Computed values

1. quartz (SiO2) (P3221, trigonal), tin–vacancy complex (SnSi–VO), in its lowest form at each charge: DD-r2SCAN (remark: not checked against measurements) P_min (q = 0), lowest principal value of the elastic dipole tensor Pij (P > 0 for expansion) -4.8 eV, second-largest principal component of the elastic dipole tensor for charge state 0 (positive if the defect expands the lattice) 2.8 eV, elastic dipole tensor, max. principal value (q = 0, > 0 for expansion) 4.4 eV
2. non-crystalline Ga2O3, reaction Ga-O + H2 → Ga-H + H-O of one molecule with one Ga-O bond, at one 1.87 Å bond picked as typical, with the attacked Ga bonded to 4 O, and the leaving O to 3 Ga at angles of 111° and 121° to the bond, at the transition state: r2SCAN+rVV10 (remark: a learned potential made the glass; other bonds change too; reducing the cations instead may be far more favourable) distance of the departing oxygen atom from the attacked gallium atom 3.10 Å, Ga(attacked)–H(attacking, from the molecule) distance 1.72 Å, internuclear distance r between the attacking and transferred H atoms of the molecule 0.87 Å, distance of the transferred hydrogen atom from the leaving oxygen atom 1.35 Å
3. a-InZnO (In:Zn = 2:1), O atom (bonded to 2 In and 2 Zn; 3.61 Å from the defect) at an O vacancy (charge 0; the missing O was bonded to 3 In; nearest metals In at 1.7 Å, In at 2.3 Å, In at 2.5 Å, In at 3.0 Å and In at 3.2 Å): r2SCAN (remark: not checked against measurements; a learned potential made the glass; the structure isn't a minimum in HSE06; with the core hole its sign may differ) O 1s binding energy shift in the initial-state approximation, relative to the O mean in the pristine film 0.53 eV, initial-state oxygen 1s core-electron binding energy minus that of the same atom without the defect -0.10 eV
4. nitrogen incorporated in place of oxygen in an amorphous Ga-Zn-O network (Ga-to-Zn ratio of 1 to 2), mean over 3 sites with 2 Ga + 1 Zn around the replaced O: HSE06 (remark: a learned potential made the glass; not checked against measurements, and a related check on crystals missed; a single hole may be bound too weakly) effective U of the defect 0.10 eV
5. aqueous-phase acidic Si–Br hydrolysis with H3O⁺ in a Si(SiH3)3–Br cluster representing silicon after halogen etching, 4 further explicit waters, etchant at 1 mol/L, associative path: ωB97M-V/C-PCM//B3LYP-D4 (remark: this method missed its lab check; the change with temperature is unreliable; rough, as its top isn't a saddle; probably too high, as the hydronium must stay beside the bond) log10(k_Eyring/s⁻¹) per bond at 80 °C with 1 mol/L etchant 1.7, log10(k_Eyring/s⁻¹) per bond at 160 °C with 1 mol/L etchant 2.0
6. gas-phase reaction MoO2(acac)2 + SiH3NHSiH3 → MoO2(N(SiH3)2)(acac) + Hacac, second reactant: a molecular model of an imide bridge; surface modeled: silicon nitride; Hacac: acetylacetone (enol), acac: acetylacetonate: PW6B95-D3(BJ)//ωB97X-D3(BJ) (remark: not checked against measurements) 298 K reaction enthalpy 44.1 kJ mol⁻¹
7. non-crystalline GeSe2, reaction Ge-Se + HF → Ge-F + H-Se of one molecule with one Ge-Se bond, at one 2.44 Å bond picked for a low transition state, with the attacked Ge bonded to 2 Se, and the leaving Se to 2 Ge at an angle of 94° to the bond, at the transition state: r2SCAN+rVV10 (remark: a learned potential made the glass; the attacked bond doesn't fully break) imag. freq. (rest of host fixed) 580 cm^-1, distance of the departing selenium atom from the attacked germanium atom 2.64 Å, interatomic distance from the attacked Ge center to the F of the reacting molecule 2.01 Å, distance between the attacking molecule's fluorine and the transferring hydrogen 1.32 Å, distance of the transferred hydrogen atom from the leaving selenium atom 1.63 Å
8. sphalerite-type ZnS(110) with one H2S for each top-layer Zn, one third of them dissociated into SH and H, surface S atom (bonded to 3 Zn; accepting an H bond from N, accepting an H bond from S; 2.0 Å below the adsorbate-free surface's top heavy atom) beside reacted NH3 (turned into NH4 (with H from the slab, with no bond to the surface)), coverage 0.82 per nm²: HSE06 ΔSCF on r2SCAN+rVV10 geometries (remark: its lab check passed, but had no case like this; the surface is metastable, as it has a lower form; other products may be lower) S 2p3/2 binding energy (referenced to the vacuum level of the adsorbate-free surface, calibrated to one measured line) 166.09 eV, XPS chemical shift of S 2p3/2 from the substrate component -0.27 eV
9. In dangling bond with two P and one O back bonds near the interface between Al2O3 and In-terminated InP(001), 0.5 Å into the InP from interface 1, the upper cation-terminated (001) face of InP against Al2O3, total charge 0, reaction: In• + HCl → In-Cl + H: RPBE (remark: one path at one site in one model; the released atom ends up bonded, not free; not checked against measurements) ΔEIS vs. DB⁰ + HCl(g) 0.66 eV
10. ScAl (Pm-3m, cubic), argon interstitial defect (Ar_i), under 1 bar of Ar, if no compound forms: PBEsol on rescaled r2SCAN geometries (remark: not checked against measurements) common logarithm of the equilibrium Ar-to-host atom ratio in solid solution at 100 °C -101.7, common logarithm of the equilibrium Ar-to-host atom ratio in solid solution at 400 °C -59.4, common logarithm of the equilibrium Ar-to-host atom ratio in solid solution at 800 °C -39.7
11. bixbyite In2O3 (Ia-3, cubic), magnesium–vacancy complex (MgIn–VIn), on the In site with 6 O neighbours at a mean 2.18 Å and the In site with 6 O neighbours at a mean 2.19 Å, net spin 3 μB at charge +1 and 2 μB at charge 0: HSE06 (remark: the same atoms are lower as another defect; the carrier changes its orbital on the way; the host also self-traps holes; such barriers missed their lab check, and real ones can be far lower) Marcus hole-capture barrier, q = 0 0.01 eV
12. Zn-site-doped InGaZnO4 (R3m, Sn/(Sn + Zn) = 4 at.%, N_Sn = 4.9×10²⁰ cm⁻³), crystal with Ga and Zn in separate layers, periodic array of neutral dopants, at the undoped r2SCAN lattice, no spin-orbit coupling: r2SCAN (remark: not checked against measurements) height of the Fermi level above the conduction band bottom for rigid-band doping of the pure crystal to the same free-electron density 1.135 eV, rigid-band density of states at the Fermi level of the undoped host at the same electron concentration 1.7e+21 per eV per cm³
13. fluorinated monoclinic HfO2(001), with 7.6 bridging F per nm², surface Hf atom (bonded to 4 O and 2 F, and to Cl of the adsorbate; 1.1 Å below the adsorbate-free surface's top heavy atom) beside reacted SiCl4 (split into Cl3Si (on Hf and O) and Cl (on Hf)), coverage 0.95 per nm²: r2SCAN ΔSCF on r2SCAN+rVV10 geometries (remark: its lab check passed, but had no case like this; one of several forms of this termination; the surface is metastable, as it has a lower form; other products may be lower; less sure for a transition metal in a compound) XPS chemical shift of Hf 4f7/2 from the substrate component 0.10 eV, initial-state part of BE(Hf 4f7/2) − BE(substrate Hf 4f7/2) -0.13 eV, final-state term of ΔEB(Hf 4f7/2) relative to the substrate peak 0.23 eV
14. Si(100)-(2×1), with one OH and one H on each dimer, and every OH on the same side of the row, reaction O-H* + O-AlMe(OiPr)* → (O)2Al(OiPr)* + CH4 (later ligand exchange; following O-H* + AlMe2(OiPr) → O-AlMe(OiPr)* + CH4; the grafted Al is bonded to one O and one OH of the surface), 1.18 nm² cell: r2SCAN+rVV10 (remark: its k-points omit Γ, so the gap may be too wide) pre-reaction HOMO level of the slab relative to E_vac -5.44 eV, lowest unoccupied energy level of the starting slab with respect to vacuum -3.90 eV, E_HOMO − E_vac of the slab after the reaction step with any gaseous product removed -4.83 eV, energy of the slab's lowest unoccupied state relative to the vacuum level after reaction and removal of any gas-phase product -3.30 eV
15. Rh (Fm-3m, cubic), freestanding 3.08-nm-thick (111)-oriented thin film, 14 atomic layers, with 8 H atoms/nm² adsorbed in an ordered layer on the top face, 300 K, current along [1-21]: PBEsol on rescaled r2SCAN geometries (remark: not checked against measurements; functionals differ widely on its moments) conductance per unit width in the ballistic limit (Fermi energy shifted by -0.2 eV) 70.1 G₀/nm, conductance per unit width in the ballistic limit (Fermi energy shifted by -0.1 eV) 69.9 G₀/nm, conductance per unit width in the ballistic limit (Fermi energy shifted by +0.1 eV) 67.3 G₀/nm, conductance per unit width in the ballistic limit (Fermi energy shifted by +0.2 eV) 68.8 G₀/nm
16. 1T-PtSe2-monolayer-supported Bi4 cluster, unreacted with the surface: PBEsol (remark: the same calculation in r2SCAN+rVV10 missed its lab check) relative energy of the upright or heaped isomer with respect to the flat-lying isomer -1.22 eV
17. gas-phase dissociative electron attachment e⁻ + VCl3(OSiMe3) → VCl2(OSiMe3) + Cl⁻: ωB97M-V//ωB97X-D3(BJ) (remark: not checked against measurements) thermochemical threshold Eth(0 K) -0.59 eV
18. gaseous ZrF4(SMe2), name: (dimethyl sulfide)tetrafluorozirconium: G0W0@ωB97X-D3(BJ)//ωB97X-D3(BJ) (remark: not checked against measurements) binding energy of occupied level 1, counted from the highest, with levels of like energy grouped 10.5 eV, binding energy of occupied level 2, counted from the highest, with levels of like energy grouped 12.5 eV, binding energy of occupied level 3, counted from the highest, with levels of like energy grouped 13.9 eV, binding energy of occupied level 4, counted from the highest, with levels of like energy grouped 14.1 eV, binding energy of occupied level 5, counted from the highest, with levels of like energy grouped 14.3 eV, binding energy of occupied level 6, counted from the highest, with levels of like energy grouped 14.5 eV
19. the transition state of the gas-phase protolysis SiCl(CH3)3 + HBr → SiBr(CH3)3 + HCl, singlet path: ωB97X-D3(BJ) Si-Cl distance (breaking bond) 2.59 Å, order of the breaking silicon-chlorine bond from Mayer analysis 0.46, H-Br distance (breaking bond) 1.84 Å, order of the breaking hydrogen-bromine bond from Mayer analysis 0.31, forming Si–Br bond length 2.71 Å, MBO of the forming Si–Br bond 0.54
20. alpha-Al2O3 (R-3c), La on Al's site next to Zr on Al's site, in its lowest form at each charge: r2SCAN (remark: the supercell may bias an open shell's anisotropy; not checked against measurements) P_min (q = 0), lowest principal value of the elastic dipole tensor Pij (P > 0 for expansion) 33.1 eV, second-largest principal component of the elastic dipole tensor for charge state 0 (positive if the defect expands the lattice) 58.7 eV, elastic dipole tensor, max. principal value (q = 0, > 0 for expansion) 58.7 eV
21. CCH2CHCC(a) → CCHCHCC(a) + H(a) on the Ir(100) facet: r2SCAN+rVV10//rev-vdW-DF2 (remark: not checked against measurements) reaction energy with each species adsorbed separately -0.26 eV
22. rhombohedral LaAlO3, silicon-on-oxygen substitution (SiO): G₀W₀@r2SCAN + r2SCAN relaxation energies (remark: not converged with the cell's size; r2SCAN misplaces the host's 4f levels; a charge may not be stable; the host's gap may be too narrow; not checked against measurements) (-1/-2) thermodynamic transition level above the valence band edge 4.40 eV
23. amorphous Al2O3 on amorphous SiO2, O atom (bonded to 1 H at 1.02 Å, 1 Si at 1.75 Å and 1 Al at 1.85 Å; bonded to the added H; 0.5 Å into the amorphous SiO2 from the interface) at interstitial H (charge +1; 0.1 Å into the amorphous Al2O3 from the interface) in a stack: r2SCAN ΔSCF on HSE06 geometries (remark: atoms' shifts narrowly missed their lab check; one small model of the interface; includes a wider rearrangement of the stack; includes this model's interface dipole) O 1s core-level shift with respect to the mean binding energy in the interior of a-Al2O3 without the defect 2.58 eV
24. MgO, platinum-on-magnesium substitution (PtMg), charge +1, spin 1/2, about D4h symmetry, nucleus: Mg with 6 O at 2.02 to 2.11 Å, 4.28 Å from the atom with the most spin, mean of 2 alike: PBEsol on HSE06 geometries e²qQ/h for ²⁵Mg -3.86 MHz, spin density integrated over the atom's Voronoi cell 0.013 electrons
25. HF2⁻-mediated Si–O bond scission in the SiGe model cluster SiH2(GeH3)-OH in water, 3 further explicit waters, etchant at 1 mol/L, associative path: r2SCAN-D4/SMD//B3LYP-D4 (remark: this method missed its lab check) Gibbs free energy of association of the separated reactants into the reactant complex at 25 °C 13.2 kJ mol⁻¹, Gibbs free energy at 25 °C of adduct intermediate Int1 referenced to the infinitely separated reactants 32.5 kJ mol⁻¹, ΔG(TS2, 2 H transfers) vs. separated reactants at 25 °C 33.0 kJ mol⁻¹, Gibbs free energy change from the separated reactants to the second intermediate, an adduct, at 25 °C 16.0 kJ mol⁻¹, G_rel of the product complex (25 °C, reference: infinitely separated reactants) -2.6 kJ mol⁻¹
26. clean In0.5Ga0.5As(110), C atom (bonded to O, and to Ga of the surface) of intact adsorbed CO, coverage 0.69 per nm²: HSE06 ΔSCF on r2SCAN+rVV10 geometries (remark: its lab check passed, but had no case like this; the alloy is an ordered stand-in; less sure, as electrons probably drifted into a level that the hole pulls down) C 1s binding energy (referenced to the vacuum level of the adsorbate-free surface, calibrated to one measured line) 292.76 eV
27. Ni(tmeda)Cl2* + Al(CH3)3* → Ni(tmeda)Cl* + Al(CH3)3Cl* on the Al-terminated NiAl(100) surface, tmeda: tetramethylethylenediamine: harmonic transition-state theory on optB88-vdW//rev-vdW-DF2 (remark: the same calculation in rev-vdW-DF2 missed its lab check on barriers; the barrier may be far too high, as the path may not begin at the reactant's lowest pose; only an estimate, as no saddle converged) base-10 logarithm of the per-site forward rate constant in s⁻¹ at 200 °C and unit coverages 10.2, base-10 logarithm of the per-site forward rate constant in s⁻¹ at 300 °C and unit coverages 10.7, base-10 logarithm of the per-site forward rate constant in s⁻¹ at 400 °C and unit coverages 11.1
28. BiSbTe3 (P2/m, monoclinic), platinum-on-antimony substitution (PtSb), an ordered alloy: r2SCAN+rVV10 shortest Pt–Te separation, defect charge +1 2.74 Å, displacement of Pt from the lattice site in charge state +1 0.27 Å, shortest Pt–Te separation, defect charge -1 2.67 Å, displacement of Pt from the lattice site in charge state -1 0.28 Å
29. MgZn7Se8 (F-43m), Sn on Mg's site, an ordered alloy: HSE06 zero-phonon transition energy for hole capture by the q = +1 defect 1.43 eV, Franck–Condon shift for hole capture at charge +1 0.54 eV, avg. phonon energy (h⁺ capture at q = +1) 22 meV, lower bound on the Huang–Rhys factor S for hole capture in charge state +1 24.3, classical energy barrier for hole capture by multiphonon emission at charge +1 0.37 eV, peak photon energy emitted if hole capture by the +1 charge state is radiative 0.89 eV
30. hydroxylated wurtzite ZnO(0001), with 5.6 bridging OH per nm², C atom (in C5H14NOSn; bonded to 3 H and N; one of 2 alike) of the adsorbed product of the step O-Sn(iPr)(NMe2)2* + H2O → O-Sn(iPr)(NMe2)(OH)* + HNMe2 (earlier: Sn(iPr)(NMe2)3 binds at O-H and loses NMe2 as HNMe2), coverage 0.92 per nm²: HSE06 ΔSCF on r2SCAN+rVV10 geometries (remark: its lab check passed, but had no case like this; the slab has an unscreened polarization field; the slab's own field lowers the top's lines by roughly 0.2 eV against the substrate's; the product may have lower forms) C 1s binding energy (referenced to the vacuum level of the adsorbate-free surface, calibrated to one measured line) 288.64 eV
31. (0001)-oriented hexagonal La2O3 with a hydroxylated surface carrying 10.0 OH sites per nm², surface O atom (bonded to H and 2 La, and to Zr of the adsorbate; donating an H bond to O; 0.1 Å below the adsorbate-free surface's top heavy atom) beside the adsorbed product of the step O-H* + O-Zr(C5H5)(NMe2)2* → (O)2Zr(C5H5)(NMe2)* + HNMe2 (earlier: ZrCp(NMe2)3 binds at O-H and loses NMe2 as HNMe2), coverage 0.83 per nm²: r2SCAN ΔSCF on r2SCAN+rVV10 geometries (remark: its lab check passed, but had no case like this; one of several forms of this termination; the surface is metastable, as it has a lower form; the product may have lower forms; a little less sure, as it converged slowly) O 1s binding energy (referenced to the vacuum level of the adsorbate-free surface, calibrated to one measured line) 534.63 eV
32. rutile TiO2 with 4 Zn for Ti and 8 Sb for Ti in 12 formula units, lowest arrangement found, stress-free, space group P42/mnm, the ideal rutile cell's axes a ≤ b, single domain at 0 K and fixed strain: r2SCAN+rVV10 with PBEsol's Born charges and ε∞ (remark: this method missed its lab check; undoped rutile TiO2 comes out much too soft) dielectric constant along b between fields of ±1 MV/cm 13.0, P(1 MV/cm) − P(0) along b 1.07 μC cm⁻², b-axis energy storage density (ESD) at 1 MV/cm 0.54 J/cm³